r2SCAN+rVV10 predicts that a surface Ti atom (bonded to 5 N, and to Cl of the adsorbate; level with the adsorbate-free surface's top heavy atom; one of 3 alike) beside intact adsorbed WOCl4 on clean (100) surface of TiN (0.86 nm⁻² coverage) has a shortest Ti–N bond of 2.10 Å, a longest Ti–N bond of 2.16 Å and an interatomic distance of the Ti-Cl bond (substrate to adsorbate) of 2.43 Å.